## α-cristobalite SiO2(101) surface with 4.9 single silanol groups per nm², band of the O-H stretch of OH bonded to Hf (the lower in wavenumber of 2 such; one mode per cell) at the reacting site before the step O-HfCl(OH)2* + H2O → O-Hf(OH)3* + HCl (earlier: HfCl4 binds at O-H and loses Cl as HCl, then H2O replaces the grafted group's Cl with OH, releasing HCl (twice)), simulation cell of 1.6 nm²
DFT-PBEsol results
remark: not checked against measurements; rough, from few k-points
infrared band strength per cell, summed over the two in-plane axes: 41 km/mol